First-principles data

Fe-Mn-Pd-Ni compound Fe3Mn2PdNi6 in Pmm2 / HSE12s (remark: doubtful: the cell isn't fully relaxed) / electronic DOS in a window of about ±0.4 eV centered on the Fermi energy 0.386 states/eV per atom / spin polarisation near the Fermi level -38.68 % / largest single-site spin moment (m_max) 4.379 μB
Mg-Ti-Ag compound MgTiAg4 in Cmmm / HSE12 (remark: without LO-TO splitting) / highest-frequency Γ mode without LO–TO splitting 249 cm-1
CuInSe2 in Ima2, C2 order / DFT-PBEsol / calculated Eg 0.0 eV [observed: CuInSe2 (chalcopyrite, I-42d): band gap 1.02 eV]
ordered HfGe0.5Si0.5O4 in I-4 / DFT (LDA) (remark: doubtful: it includes the strain energy of another functional's geometry) / heat of formation -3.2 eV atom⁻¹